First-principles data

Fe2Co2PtNi3 (P4mm) by PBEsol => D(E) averaged from about 0.2 eV below to about 0.2 eV above E$_{F}$ 0.727 states/eV per atom, spin polarization ratio near the Fermi energy -52.51 %, highest spin moment of any atom 2.884 Bohr magnetons